Calculated properties

NiMn3Sb3 in Pnma, orthorhombic, (0 1 2) slab | r²SCAN (remark: perhaps lowered by a distortion) | surface energy γ: 0.7 J m-2
calcium ferrite-type TiScNaO4, (0 0 1) slab | r²SCAN | surface energy γ: 0.7 J m-2
Ge2(SO3)(SeO3)3 in R-3, (02-21) surface | r2SCAN+rVV10 | surface energy γ: 0.9 J m-2
Cu3Ge2Ta2O12 in Pn-3, cubic, (1 0 0) slab | r2SCAN+U | surface energy γ: 1.2 J m-2